Simulation summary

With r2SCAN+rVV10, we obtain for the etch step (*Si)2(*SiH)SiF + HF(g) + H2O(g) → (*Si)2SiF2 + *SiH2 + H2O(g) (HF breaking the Si-Si dimer bond, with H2O as the proton's relay; biaxially strained by +2%) on hydrogen-passivated Si(100)-2×1 surface with one hydrogen atom on each dimer atom (supercell cross-section 1.23 nm²) (remark: not checked against measurements) a pre-reaction coadsorption energy of the two molecules (negative values indicate binding) of -0.85 eV, an energy of reaction for infinitely separated reactants and products of -1.65 eV, an adsorbed product complex energy with respect to the isolated reactants of -1.90 eV and a desorption energy E_des of the volatile product of 0.25 eV.